Within r²SCAN, Fe<sub>In</sub> (next to 4 As) in In<sub>6</sub>As<sub>5</sub>Sb in #5 (1-in-24 replacement) (remark: doubtful: it includes the strain energy of another functional's geometry) is found to have a substitution energy of 1.5 eV.

Li<sub>Ge</sub> in thortveitite-type indium digermanate (1-in-6 replacement) was studied in GGA-PBEsol, where its substitution energy equals 6.5 eV.

Within LDA, Ga<sub>Nb</sub> (7-fold site) in Nb<sub>5</sub>Se<sub>4</sub> in #87 (1-in-15 replacement) (remark: doubtful: it includes the strain energy of another functional's geometry) is found to have a substitution energy of 1.8 eV.

Within SCAN+rVV10, Pt<sub>Li</sub> (site 3 of 3) in Li<sub>3</sub>TaO<sub>4</sub> (trilithium tantalate) in #13 (1-in-12 replacement) (remark: doubtful: it includes the strain energy of another functional's geometry) is found to have a substitution energy of 7.0 eV.

Ti<sub>Bi</sub> (site 2 of 2) in Bi<sub>4</sub>CuTe<sub>7</sub> in #164 (1-in-12 replacement) was studied in rVV10, where its substitution energy equals -0.8 eV.

Within LDA, Cd<sub>Cu</sub> in Cu<sub>2</sub>La<sub>2</sub>O<sub>5</sub> in #55 (1-in-8 replacement) (remark: doubtful: it includes the strain energy of another functional's geometry) is found to have a substitution energy of 0.6 eV.

Within r²SCAN+D3(BJ), B<sub>Se</sub> (site 3 of 3) in ZrSe<sub>3</sub> (zirconium triselenide) in #11 (1-in-24 replacement) (remark: doubtful: it includes the strain energy of another functional's geometry) is found to have a substitution energy of 4.3 eV.

Within r²SCAN+rVV10, Fe<sub>Al</sub> in 2H delafossite silver aluminium oxide (1-in-8 replacement) is found to have a substitution energy of 4.6 eV.

Within SevenNet-l3i5 (machine-learned potential), N<sub>B</sub> in Mn<sub>2</sub>LaBSi<sub>2</sub> in #123 (1-in-4 replacement) is found to have a substitution energy of -0.5 eV.

Within GGA-PBEsol, Ni<sub>Rh</sub> in RhLi<sub>3</sub>H<sub>4</sub> in #63 (1-in-8 replacement) is found to have a substitution energy of 1.0 eV.

Within r²SCAN, As substituting for Hg in montroydite (HgO) in Pnma (1 in 16) (remark: doubtful: it includes the strain energy of another functional's geometry) is found to have a substitution energy of -0.2 eV.

Within TM, W<sub>Zr</sub> (site 1 of 2) in Zr<sub>4</sub>HfC<sub>5</sub> in #12 (1-in-12 replacement) (remark: doubtful: it includes the strain energy of another functional's geometry) is found to have a substitution energy of 1.7 eV.